titanium disilicide (TiSi₂) (space group Cmcm), point defect Ge_Si, Wyckoff 4c site of Si, shortest interatomic distance 2.38 Å (to Si) | r²SCAN (remark: not checked against measurements) | formation energy relative to that of Ge's most stable site (extreme Ti-rich limit, where a native defect costs no energy): 0.00 eV | formation energy relative to that of Ge's most stable site (extreme Si-rich limit, where a native defect costs no energy): 0.00 eV | formation energy relative to that of Ge's most stable site (chemical potentials midway between their two extremes): 0.00 eV
NiAl (space group Pm-3m), Ge on Al's site | GGA-PBEsol (remark: not checked against measurements) | formation energy relative to that of Ge's most stable site (extreme Ni-rich limit, where a native defect costs no energy): 0.00 eV | formation energy relative to that of Ge's most stable site (extreme Al-rich limit, where a native defect costs no energy): 0.00 eV | formation energy relative to that of Ge's most stable site (chemical potentials midway between their two extremes): 0.00 eV